Compound & Case & Functional & Ionisation energy [eV] \\
\hline
ε-Bi$_{2}$O$_{3}$(001) slab & slab thickness = 11.2 Å & PBEsol & 5.6 \\